Simulation summary

Formula  Space group  System  Theory  Remark  Result
InGaZnO4  P2/m  vacancy-hafnium pair (V_Ga–Hf_In), Ga and Zn ordered in rows, charge -1, spin 1/2, on the In site with 6 O at a mean 2.19 Å, about C1 symmetry, nucleus: O with 2 Zn at 1.96 Å and 1 Ga at 2.17 Å, with the most spin  HSE06  -  PAW-sphere p spin population of the atom 0.699 electrons
bare TiN(100)  -  C atom (bonded to 3 C) of intact adsorbed Pt(MeCp)Me3, coverage 0.86 per nm²  PBEsol ΔSCF on r2SCAN+rVV10 geometries  its lab check passed, but had no case like this; partly dissociated, with a bond stretched by over 18%  binding energy E_b of the carbon 1s level with respect to the Fermi energy after calibration to one experimental line 284.83 eV
Σ55 (756)[11-2] symmetric tilt grain boundary in fcc Al  -  -  r2SCAN  this method missed its lab check  specific grain boundary energy 0.548 J/m^2; ΔV/A 0.33 Å
α-cristobalite SiO2(101) with 4.9 single silanols per nm²  -  reaction O-H* + HfBr4 → O-HfBr3* + HBr (first ligand exchange), 1.63 nm² cell  r2SCAN+rVV10  not checked against measurements  adsorption energy before reaction, E(adsorbed) − E(separated) -1.11 eV; reaction energy ΔE, separated reactants → separated products -0.53 eV; reaction energy from separated reactants to separated products, best site found -0.63 eV; pre-desorption reaction energy, from separated reactants to adsorbed products -0.80 eV; desorption energy of the volatile product 0.26 eV
dissociative electron ionisation of an isolated CoH2F molecule giving neutral CoHF, H⁺ and 2 outgoing electrons  -  -  CCSD(T)//ωB97X-D3(BJ)  not checked against measurements; some of this molecule's thresholds have a large triples correction; a ground state's spin is unsure; a species has a lower, rearranged form  thermochemical threshold at 0 K 14.54 eV
a 6-atom Pt cluster on bare β-Si3N4(0001)  -  lowest heaped or upright form  r2SCAN+rVV10  the surface is metastable, as it has a lower form  shortest Pt-Pt bond length in the cluster 2.48 Å; shortest adsorbate–N(surface) distance 2.02 Å; sum of the Bader charges of the cluster atoms -1.14 e; μ_spin(cluster), Hirshfeld 1.6 Bohr magnetons; cluster/support interaction energy with the isolated cluster kept at its adsorbed geometry (positive for attraction) 15.55 eV
gas-phase ion-pair formation e⁻ + SiMe3(NMe2) → SiMe2(NMe2)⁺ + CH3⁻ + e⁻  -  -  B2GP-PLYP-D3(BJ)//ωB97X-D3(BJ)  not checked against measurements  thermochemical threshold at 0 K 9.18 eV
C2H6/Rh(111) adsorption system  -  -  rev-vdW-DF2  this method missed its lab check  binding energy to the surface (negative if bound) -0.29 eV; ΔE_form (ref. CH4(g) and H2(g)) 0.42 eV